Calculated properties

optB88-vdW gives the (010) surface of SrLaIr2Ge4 (Amm2) (11.0 Å film) a work function φ of 3.5 eV.
r²SCAN+SOC gives Ti$_{6}$VRh$_{5}$(010) (Cmmm, No. 65) (film thickness 6.4 Å) a work function φ of 4.4 eV.
hybrid DFT (HSE06) predicts that the (111) surface of Cu2P (Fm-3m) (6.2 Å film) has a work function φ of 5.4 eV.
vdW-DF3-opt1 gives RuRhAlSi(110) (F-43m, No. 216) (film thickness 10.4 Å) a work function φ of 5.1 eV.
HSEsol gives an isolated sheet of TaWS$_{3}$Se (Cm, No. 8) (2 ML) (remark: doubtful) a work function φ of 6.1 eV.
rVV10 gives an atomically thin sheet of VPtSe3Te (Pm, #6) (1-layer slab) (remark: doubtful) a work function φ of 5.1 eV.
hybrid DFT (HSE06) predicts that VMo$_{4}$(0001) (R-3m, No. 166) (film thickness 13.4 Å) has a work function φ of 3.9 eV.
r²SCAN+SOC gives the (010) surface of AuAsTe4 (C2/m) (8.4 Å film) a work function φ of 4.4 eV.
SOGGA predicts that ZrNbAlC(11-20) (P-6m2, No. 187) (film thickness 7.9 Å) has a work function φ of 3.2 eV.
SOGGA gives the (10-10) surface of Y6PdBi2 (P-62m) (21.7 Å film) a work function φ of 3.0 eV.
r²SCAN+SOC predicts that the (11-20) surface of BaAgZn2 (R3m) (11.2 Å film) has a work function φ of 3.0 eV.
DFT (PBEsol) gives IrRh(001) (Pmmn, No. 59) (film thickness 10.8 Å) a work function φ of 4.6 eV.
hybrid DFT (HSE06) gives a (100)-oriented slab of Fe$_{2}$Co$_{3}$Ni$_{2}$ (~8 Å thick, indexed on the ordered crystal's axes, outermost Fe replaced by Cu) (remark: doubtful) a work function φ of 4.3 eV.
DFT (PBEsol) gives ordered Ta$_{0.5}$Nb$_{0.5}$P(010) (Pc, No. 7) (film thickness 4.7 Å) (remark: doubtful) a work function φ of 4.7 eV.
rev-vdW-DF2 gives Hf$_{5}$Te$_{4}$(110) (I4/m, No. 87) (film thickness 15.0 Å) a work function φ of 3.7 eV.
r²SCAN+D3(BJ) gives Nb$_{3}$Ge$_{2}$(100) (P4/mbm, No. 127) (film thickness 10.2 Å) a work function φ of 4.3 eV.
HSEsol predicts that LaCrAs$_{2}$(11-20) (R-3m, No. 166) (film thickness 8.0 Å) has a work function φ of 3.8 eV.
DFT (PBEsol) gives a (010)-oriented slab of ScPdAu$_{4}$ (~9 Å thick, indexed on the ordered crystal's axes, outermost Au replaced by Cu) a work function φ of 4.7 eV.
SOGGA predicts that ordered Ga$_{0.7}$Al$_{0.3}$(110) (C2/m, No. 12) (film thickness 15.3 Å) has a work function φ of 4.2 eV.
DFT (PBEsol) predicts that Sc$_{5}$ZrRu$_{6}$(001) (Immm, No. 71) (film thickness 20.2 Å) has a work function φ of 4.1 eV.
HISS gives FeCoPt$_{4}$Ni$_{4}$(110) (P4mm, No. 99) (film thickness 3.8 Å) (remark: doubtful: the cells may be in different spin or electronic states, so their differences needn't come from the stated change) a work function φ of 4.8 eV.
r²SCAN+rVV10 predicts that the (010) surface of MgSc5N6 (C2/m) (4.7 Å film) has a work function φ of 3.9 eV.
DFT (LDA) gives BaPd$_{2}$GaSb(100) (P4/nmm, No. 129) (film thickness 6.9 Å) a work function φ of 3.4 eV.
rMS-RPBEl predicts that a (10-10)-oriented slab of BaGa$_{5}$ (~8 Å thick) has a work function φ of 3.8 eV.
DFT (r2SCAN) predicts that the (11-20) surface of La2PtAl (R3m) (6.8 Å film) has a work function φ of 3.2 eV.
SG4 gives the (100) surface of CaNbIr2Al (I-4m2) (4.1 Å film) a work function φ of 3.7 eV.
DFT (LDA) predicts that ZrNb$_{2}$Mo$_{2}$(001) (Cmcm, No. 63) (film thickness 9.3 Å) has a work function φ of 4.3 eV.
DFT (PBEsol) predicts that LaAu$_{2}$Zn$_{2}$(100) (I4/mmm, No. 139) (film thickness 6.1 Å) has a work function φ of 3.7 eV.
SOGGA gives Y$_{2}$CuAs$_{2}$(11-20) (P6$_{3}$/mmc, No. 194) (film thickness 8.1 Å) a work function φ of 3.6 eV.
DFT (r2SCAN) gives a (110) film of MgIrZn (about 9 Å thick, with In for the outermost Mg) a work function φ of 4.6 eV.
DFT (PBEsol) gives FrCuF$_{3}$(100) (I4/mcm, No. 140) (film thickness 6.6 Å) (remark: doubtful) a work function φ of 5.7 eV.
r²SCAN+SOC predicts that the (100) surface of Cu3Ge (I4/mmm) (3.7 Å film) has a work function φ of 4.3 eV. When Cu3Ge (ε1 (orthorhombic), Pmmn) is measured, the work function is 4.47 eV (film, epitaxial on c-plane sapphire, twinned, average over surface, KPFM).